First-principles data

Q: What does r2SCAN ΔSCF on r2SCAN+rVV10 geometries give for a surface Zn atom (bonded to 4 O; 1.3 Å below the adsorbate-free surface's top heavy atom; one of 2 alike) beside intact adsorbed acetic acid on hydroxylated (0001) surface of wurtzite ZnO with 5.6 bridging OH groups per nm² (adsorption density 0.92 nm⁻²) (remark: the slab has an unscreened polarization field; the slab's own field lowers the top's lines by roughly 0.2 eV against the substrate's; at best metastable, as a reacted form is lower; a bond of the surface opens)?
A: The EB(Zn 2p3/2) − EB(substrate Zn 2p3/2) is 0.41 eV and the Zn 2p3/2 initial-state shift vs. the substrate line is 0.20 eV.

Q: What does PBEsol ΔSCF on r2SCAN+rVV10 geometries give for a Zn atom (in C2H5Zn; bonded to C, and to 2 O of the surface) of the adsorbed product of the step O-H* + ZnEt2 → O-ZnEt* + C2H6 on amorphous InGaZnO4 with 6.9 OH groups/nm² (adsorption density 0.86 nm⁻²) (remark: its lab check passed, but had no case like this; one small patch, and a learned potential made the glass; the surface is metastable, as it has a lower form; the product may have lower forms)?
A: The EB(Zn 2p3/2) − EB(substrate Zn 2p3/2) is 1.03 eV.